## Sn/Rh(111) (single adatom)
transition-state theory on PBEsol results
remark: the same calculation in r2SCAN+rVV10 missed its lab check on barriers; only a scale, as the barrier is under 3 kT
rate constant k_hop(250 °C) per path, easiest direction: 9.7e+10 s⁻¹
rate constant k_hop(400 °C) per path, easiest direction: 1.8e+11 s⁻¹

## single Si adatom on a MoTe2 monolayer
transition-state theory on r2SCAN+rVV10 results
remark: this method missed its lab check on barriers; functionals disagree on its spin; only a scale, as the barrier is under 3 kT
rate constant k_hop(250 °C) per path, easiest direction: 4.6e+10 s⁻¹
rate constant k_hop(400 °C) per path, easiest direction: 8.2e+10 s⁻¹

## H monomer on bare ZrN(100)
transition-state theory on r2SCAN+rVV10 results
remark: this method missed its lab check on barriers; the program warned about an electronic state
rate constant k_hop(25 °C) per path, easiest direction: 1.1e+08 s⁻¹
rate constant k_hop(100 °C) per path, easiest direction: 1.1e+09 s⁻¹
rate constant k_hop(250 °C) per path, easiest direction: 1.4e+10 s⁻¹
rate constant k_hop(400 °C) per path, easiest direction: 5.6e+10 s⁻¹

## single Ta adatom on Mo(110) with both in-plane lattice constants reduced by 3%
transition-state theory on r2SCAN+rVV10 results
remark: not checked against measurements
rate constant k_hop(25 °C) per path, easiest direction: 3900 s⁻¹
rate constant k_hop(100 °C) per path, easiest direction: 200000 s⁻¹
rate constant k_hop(250 °C) per path, easiest direction: 1.9e+07 s⁻¹
rate constant k_hop(400 °C) per path, easiest direction: 2.3e+08 s⁻¹

## Mn/V(110) (single adatom)
transition-state theory on r2SCAN+rVV10 with PBEsol's prefactor results
remark: this method missed its lab check on barriers; functionals disagree on its spin; the slab's magnetism may be an artefact
rate constant k_hop(25 °C) per path, easiest direction: 5.3e+09 s⁻¹
rate constant k_hop(100 °C) per path, easiest direction: 1.8e+10 s⁻¹
rate constant k_hop(250 °C) per path, easiest direction: 7.3e+10 s⁻¹

## a single Pb adatom on monolayer MoSe2
transition-state theory on rev-vdW-DF2 results
remark: the same calculation in r2SCAN+rVV10 missed its lab check on barriers; the prefactor is assumed, and may be tenfold off
rate constant k_hop(25 °C) per path, easiest direction: 4.6e+10 s⁻¹
rate constant k_hop(100 °C) per path, easiest direction: 1.5e+11 s⁻¹

## a single Co adatom on Cu(111) with Ni in a quarter of its top layer
transition-state theory on r2SCAN+rVV10 results
remark: not checked against measurements; the added element's arrangement is assumed
rate constant k_hop(25 °C) per path, easiest direction: 1.2e+07 s⁻¹
rate constant k_hop(100 °C) per path, easiest direction: 1.4e+08 s⁻¹
rate constant k_hop(250 °C) per path, easiest direction: 2.2e+09 s⁻¹
rate constant k_hop(400 °C) per path, easiest direction: 1e+10 s⁻¹

## a single Zr adatom on bare GaN(10-10)
transition-state theory on HSE06//r2SCAN+rVV10 with r2SCAN+rVV10's prefactor results
remark: the same calculation in r2SCAN+rVV10 missed its lab check on barriers; the adatom is metastable, as it's lower once it enters or rearranges the surface; assumes that the spin changes freely along the path
rate constant k_hop(25 °C) per path, easiest direction: 2.1e-09 s⁻¹
rate constant k_hop(100 °C) per path, easiest direction: 4.7e-05 s⁻¹
rate constant k_hop(250 °C) per path, easiest direction: 4.3 s⁻¹
rate constant k_hop(400 °C) per path, easiest direction: 2400 s⁻¹

## B monomer on bare NiAl(110)
transition-state theory on rev-vdW-DF2 with r2SCAN+rVV10's prefactor results
remark: the same calculation in r2SCAN+rVV10 missed its lab check on barriers
rate constant k_hop(25 °C) per path, easiest direction: 2.1e-11 s⁻¹
rate constant k_hop(100 °C) per path, easiest direction: 1.3e-06 s⁻¹
rate constant k_hop(250 °C) per path, easiest direction: 0.36 s⁻¹
rate constant k_hop(400 °C) per path, easiest direction: 390 s⁻¹

## individual W adatom on Pt(111) at +1.5% (tensile) in-plane biaxial strain
transition-state theory on RPBE with PBEsol's prefactor results
remark: not checked against measurements
rate constant k_hop(25 °C) per path, easiest direction: 34000 s⁻¹
rate constant k_hop(100 °C) per path, easiest direction: 1.4e+06 s⁻¹
rate constant k_hop(250 °C) per path, easiest direction: 1e+08 s⁻¹
rate constant k_hop(400 °C) per path, easiest direction: 1.1e+09 s⁻¹

## S/Ir(100) (single adatom)
transition-state theory on PBEsol with r2SCAN+rVV10's prefactor results
remark: the same calculation in r2SCAN+rVV10 missed its lab check on barriers
rate constant k_hop(25 °C) per path, easiest direction: 2.9e-05 s⁻¹
rate constant k_hop(100 °C) per path, easiest direction: 0.080 s⁻¹
rate constant k_hop(250 °C) per path, easiest direction: 660 s⁻¹
rate constant k_hop(400 °C) per path, easiest direction: 97000 s⁻¹

## lone Zr adatom on an octahedrally coordinated (1T) ZrS2 monolayer
transition-state theory on PBEsol with r2SCAN+rVV10's prefactor results
remark: the same calculation in r2SCAN+rVV10 missed its lab check on barriers
rate constant k_hop(25 °C) per path, easiest direction: 1.5e-05 s⁻¹
rate constant k_hop(100 °C) per path, easiest direction: 0.047 s⁻¹
rate constant k_hop(250 °C) per path, easiest direction: 470 s⁻¹
rate constant k_hop(400 °C) per path, easiest direction: 77000 s⁻¹